{"formula": "orthorhombic AlN₃Sc₂", "sg": "No. 71", "case": "-0.5% axial strain in the [001] direction", "xc": "DFT (LDA)", "calculated band gap [eV]": 0.4}
{"formula": "tetragonal CdNaRbSe₂", "sg": "No. 119", "xc": "RS-DDH", "calculated band gap [eV]": 2.3}
{"formula": "cubic barium aluminum niobate", "sg": "No. 225", "xc": "DFT-HSE06", "calculated band gap [eV]": 4.5}
{"formula": "rhombohedral BiCa₂O₆Sc", "sg": "No. 146", "case": "[0001], [112̄0] shear strain component = +2.25%", "xc": "QSGW", "calculated band gap [eV]": 5.2}